First-principles data

Compound, Space group, Theory, Result
Bi2CrSbS6, P2_1/c, r²SCAN+rVV10, calculated least direct gap 1.14 eV
Fe2Ti2O7, Cm, HSE06, calculated least direct gap 3.48 eV; density 3.56 g/cm³; energy above competing phases 110 meV/atom
FeReF7, P-1, HSE06+D3, calculated least direct gap 2.89 eV; density 5.03 g/cm³
Sr2SbF, C2/m, r2SCAN, calculated least direct gap 0.75 eV